Computed values

Bi2Sb2Se3STe2 (Pm, No. 6) by LDA -> excess enthalpy over a mechanical mixture of P2/m BiSbSe2Te and P2/m BiSbS2Te 0.556 meV/atom